formula, space group, theory, remark, excess enthalpy over a mechanical mixture of R-3m MgCN2 and R-3m MgGeN2 [meV per atom]
monoclinic CGe2Mg3N6, "C2/m, monoclinic", optB88-vdW, doubtful: it includes the strain energy of another functional's geometry, 294.8